Calculated properties

- Sn₂Ge₂STe₂Se in Pm: rev-vdW-DF2 (remark: without LO-TO splitting) maximum zone-center phonon frequency (no LO-TO splitting) 232 cm-1
- AlGaIn₃N₅ in R3m, -3% biaxial strain in the (10-10) plane: evGW0@r2SCAN calculated VBM–CBM gap 1.03 eV
- Sn2CrMoS8 in P3m1: rVV10 (remark: not the ground state; doubtful: differences from other cells or methods may come from unequal k-meshes, smearings or other settings; without LO-TO splitting) maximum zone-center phonon frequency (no LO-TO splitting) 388 cm-1
- infinite-layer CuSrO₂: r2SCAN cell volume per atom 13.2 Å^3/atom
- PbAl₃Ta₂ in Fmmm: PET-MAD-S 1.6 (machine-learned potential) incompressibility 92 GPa
- ZnIr₂Zr in Fm3̄m: HSEsol calculated VBM–CBM gap 0.00 eV
- WNb₃ in Pm3̄n, +2.25% shear strain between [001] and [110]: HSE06 (remark: without LO-TO splitting) maximum zone-center phonon frequency (no LO-TO splitting) 247 cm-1
- GaAl₃P₂As₂ in Pmm2: LDA heat of formation -0.49 eV/atom